Calculated properties

GaAl6P6As (R3m) was studied in PET-MAD-S 1.6 (machine-learned potential), where its lowest optical-branch frequency at the BZ center (negative for an imaginary mode) equals 47.69 cm-1.
In2GeTe (No. 122) (+0.8% biaxial strain in the (001) plane) was studied in SG4, where its lowest optical-branch frequency at the BZ center (negative for an imaginary mode) equals 34.61 cm-1.
Ga2AlAsSb2 (No. 156) (+1.5% uniaxial strain along [0001]) was studied in HSE06, where its lowest optical-branch frequency at the BZ center (negative for an imaginary mode) equals 48.85 cm-1.
Within PBEsol, HgZn3S2Se2 (Pm) (+3% uniaxial strain along [100], other dimensions held) is found to have a lowest optical-branch frequency at the BZ center (negative for an imaginary mode) of 34.18 cm-1.